r2SCAN run on InGaZnO4 in a low-density amorphous state at 4.75 g/cm³, O atom (bonded to 2 In and 1 Zn; 3.85 Å from the defect) at interstitial H (charge -1; as H on metal; nearest metals In at 1.8 Å, Ga at 2.7 Å, Zn at 2.8 Å, Ga at 3.1 Å and In at 3.3 Å) (remark: such values missed their lab check; a learned potential made the glass; usually not the lowest form at this charge) finished: ¹⁷O quadrupole coupling constant (C_Q) = 5.36 MHz, asymmetry ηQ of the quadrupole coupling tensor = 0.77